Cd3ZnS2Te2 in R3m, No. 160
functional: MACE-MPA-0 (machine-learned potential)
arithmetic mean of the Voigt and Reuss shear moduli: 15.56 GPa
Young's modulus (Voigt–Reuss–Hill average): 41.68 GPa
elastic constant C11: 67.60 GPa
elastic constant C12: 31.21 GPa
elastic constant C13: 28.53 GPa
elastic constant C33: 77.81 GPa

HfTiV2Ge2 in Cmcm, No. 63
functional: PET-OMAD-S (machine-learned potential)
arithmetic mean of the Voigt and Reuss shear moduli: 61.38 GPa
Young's modulus (Voigt–Reuss–Hill average): 162.3 GPa
ω_max(Γ) of the simulation cell: 310.5 cm⁻¹
energy relative to the I4mm ordering: 2.939 meV per atom
VRH Poisson's ratio: 0.322
polycrystalline longitudinal sound velocity: 5.250 km s⁻¹

Ag3Cu in Pmmn
functional: EAM (force field)
arithmetic mean of the Voigt and Reuss shear moduli: 32.85 GPa
Young's modulus (Voigt–Reuss–Hill average): 89.88 GPa
VRH Poisson's ratio: 0.368
polycrystalline longitudinal sound velocity: 3.967 km s⁻¹
aggregate shear-wave velocity VS: 1.814 km s⁻¹
ΘD (elastic): 241.1 K

FePtNi3 in Cmcm, No. 63
functional: EAM (force field)
arithmetic mean of the Voigt and Reuss shear moduli: 59.36 GPa
Young's modulus (Voigt–Reuss–Hill average): 160.4 GPa
VRH Poisson's ratio: 0.351
polycrystalline longitudinal sound velocity: 4.580 km s⁻¹
aggregate shear-wave velocity VS: 2.196 km s⁻¹
ΘD (elastic): 325.5 K

MoNi9Sb2 in P4/mmm, No. 123
functional: MACE-MPA-0 (machine-learned potential)
arithmetic mean of the Voigt and Reuss shear moduli: 67.33 GPa
Young's modulus (Voigt–Reuss–Hill average): 178.3 GPa
elastic constant C11: 256.8 GPa
elastic constant C12: 134.8 GPa
elastic constant C13: 130.2 GPa
elastic constant C33: 223.9 GPa

ordered Sn0.1875Si0.8125 in R3m, No. 160
functional: PET-OMat-S (machine-learned potential)
arithmetic mean of the Voigt and Reuss shear moduli: 45.88 GPa
Young's modulus (Voigt–Reuss–Hill average): 113.5 GPa
elastic constant C11: 137.9 GPa
elastic constant C12: 39.73 GPa
elastic constant C13: 35.29 GPa
elastic constant C33: 152.0 GPa

Ba3SiO in Pm-3m, No. 221
functional: DFT (LDA)
arithmetic mean of the Voigt and Reuss shear moduli: 29.04 GPa
Young's modulus (Voigt–Reuss–Hill average): 72.63 GPa
elastic constant C11: 97.61 GPa
elastic constant C12: 23.99 GPa
elastic constant C44: 24.77 GPa
VRH Poisson's ratio: 0.251

RbTiBr3 in P6_3/mmc, No. 194
functional: PET-OMat-S (machine-learned potential)
arithmetic mean of the Voigt and Reuss shear moduli: 5.25 GPa
Young's modulus (Voigt–Reuss–Hill average): 14.03 GPa
elastic constant C11: 23.95 GPa
elastic constant C12: 9.25 GPa
elastic constant C13: 7.96 GPa
elastic constant C33: 31.27 GPa